{"formula": "Sr2FeAuO6", "sg": "C2/m", "xc": "r²SCAN with spin–orbit coupling", "orbital magnetic moment of iron with spins along the b axis [Bohr magnetons]": 0.012, "m_orb(Fe) for M ∥ [2 0 −1] [Bohr magnetons]": 0.013}
{"formula": "MnIn3Br5 (manganese indium bromide)", "sg": "I4/mcm", "xc": "r²SCAN with spin–orbit coupling", "orbital moment μL of Mn for spins parallel to the c axis [Bohr magnetons]": 0.012, "mL(Mn) with spins along the a direction [Bohr magnetons]": 0.015}